Within TASK, C on Si's site with added F near the interface of nitrided SiO2 on the polar faces of 4H-SiC (0.7 Å deep on the 4H-SiC side of interface 1, nitrided SiO2/Si-face 4H-SiC(0001)) (remark: one site in one model; a metastable level in HSE06; the same calculation in HSE06 missed its lab check) is found to have a +3/+2 trap level above the valence band edge of 4H-SiC of 1.20 eV, a +1/0 trap level above the valence band edge of 4H-SiC of 1.17 eV and a 0/-1 trap level above the valence band edge of 4H-SiC of 1.01 eV.
polar orthorhombic (Pca21) HfO2 with Ti on 12.5% of the cation sites ((001) film at -2% biaxial strain, one quasi-random Hf28Ti4O64 cell, uniform polarization reversal with the polar and spacer layers swapping roles) was studied in HSE06 on r2SCAN+rVV10 geometries, where its calculated band gap (at the transition state) equals 4.70 eV.
The reaction O-H* + BCl3 + NMe3 → O-BCl2* + NMe3·HCl (first ligand exchange) on α-cristobalite SiO2(101) at a hydroxyl coverage of 4.9 nm⁻² (one OH per silanol Si) (calculated in a cell of 1.63 square nanometers) was studied in r2SCAN+rVV10 (remark: not checked against measurements), where its E_coads of both molecules prior to reaction, negative for binding equals -2.16 eV and its ΔE_rxn (separated reactants → separated products, best site found) equals -1.46 eV.
A Ga atom (neighbours O at 1.83, 1.87 and 1.88 Å; H at 1.61 Å; nearest metal In at 3.01 Å; 1.61 Å from the defect) at an O vacancy holding one H (charge 0; as H on metal; the missing O was bonded to 2 Ga and 1 Zn; nearest metals Ga at 1.7 Å, Zn at 1.9 Å, Ga at 2.3 Å, Zn at 3.0 Å and In at 3.4 Å) in amorphous In-Ga-Zn oxide (In:Ga:Zn = 2:1:2) was studied in r2SCAN (remark: a learned potential made the glass; it may ionize in a larger cell; this form is never the stable one in HSE06), where its l = 0 component of the spin population in the atom's PAW augmentation sphere equals -0.001 electrons, its p component of the local spin magnetization in the PAW sphere equals 0.005 electrons and its d spin density integrated over the atom's PAW sphere equals 0.007 electrons.
Within r2SCAN, an O atom (neighbours Ga at 1.89 Å (which has 5 O), Zn at 1.91 Å (4 O), Ga at 1.92 Å (5 O); 3.2 Å from the defect) at interstitial H (charge -1; as H on metal; nearest metals Ga at 1.6 Å, Zn at 1.8 Å, Ga at 3.0 Å, Ga at 3.1 Å and Ga at 3.2 Å) in amorphous Ga-Zn-O with Ga:Zn = 2:1 (remark: such values missed their lab check; a learned potential made the glass; usually not the lowest form at this charge; includes a lasting rearrangement of the glass) is found to have an oxygen-17 quadrupolar coupling C_Q of 4.50 MHz and an electric field gradient asymmetry parameter of 0.23.
Within B3LYP-D4/C-PCM, the intermediate for Ga-N bond breaking in aqueous HF etching of GaN (cluster model GaCl2(H2O)-NH2) (3 further explicit waters, etchant at 1 mol/L, a path on which the metal first binds the new group; at this point: with the bond whole and a new group other than water on the metal) is found to have a gallium–nitrogen separation along the bond to the leaving group of 2.062 Å, a d(Ga–F) of the new bond of 1.894 Å and a bond angle between the newly attached and departing groups of 169 °.
SiH3SiH2SiH2* on NiSi2(111) (Si-terminated) with 15.6 Ni per nm² pre-adsorbed (1.15 nm² of surface per periodic cell) was studied in rev-vdW-DF2 (remark: this method missed its lab check on clean surfaces; an adsorbate has partly split; an adsorbed state may be short-lived), where its formation energy with SiH4(g) and H2(g) as reference states equals -3.71 eV.
the gas-phase dissociative ionization e⁻ + CrCp(OH) → Cr(OH) + Cp⁺ + 2 e⁻ was studied in CCSD(T)//ωB97X-D3(BJ) (remark: not checked against measurements), where its 0 K thermochemical threshold energy equals 11.96 eV.
Within LAK on r2SCAN geometries, a Ga atom (with a share of the trapped electrons; neighbours O at 1.91, 1.93 and 1.98 Å; nearest metal Zn at 2.42 Å; 1.71 Å from the defect) at an O vacancy with one H 2.0 Å away (charge -1; as H on metal; the missing O was bonded to 1 In, 1 Ga and 1 Zn; the metals nearest to the vacant site are Zn at 1.6 Å, Ga at 1.7 Å, In at 2.3 Å, Zn at 3.4 Å and In at 3.4 Å) in In-Ga-Zn oxide (amorphous, 5:1:6 metal atomic ratio) (remark: such values missed their lab check; a learned potential made the glass; it may ionize in a larger cell; metals trap two of the electrons, and in HSE06 such forms are almost never as stable as charge +1) is found to have a ⁷¹Ga quadrupolar coupling constant C_Q of -24.2 MHz and an electric field gradient asymmetry parameter of 0.73.
Si segregated to the Σ3 (111)[1-10] symmetric tilt GB in body-centred cubic W (interstitial, 1.44 solute atoms/nm²) was studied in r2SCAN, where its shortest silicon-tungsten distance equals 2.31 Å, its Bader charge of the Si solute equals -0.19 e and its dilation normal to the GB plane relative to the clean GB equals 0.15 Å.
the reaction CuI* + Al* → AlI* + Cu* on Cu(111) was studied in RPBE//rev-vdW-DF2 (remark: the saddle is only one stage's, and another may be higher; a lower minimum lies just before the saddle; DFT didn't follow the whole path; the top lies below the separated reactants or products), where its activation energy relative to the separately adsorbed reactants equals -0.42 eV.
An oxygen vacancy defect next to tungsten replacing hafnium in monoclinic HfO2 [P2_1/c] (4-coordinate O site, mean O–Hf bond length 2.20 Å, spin-only moments 2 μB (charge 0) and 3 μB (charge -1), charge -1 in a higher-lying local minimum) was studied in DD-r2SCAN (remark: such barriers missed their lab check, and real ones can be far lower), where its Marcus activation energy for electron capture by the defect in charge state 0 equals 0.00 eV.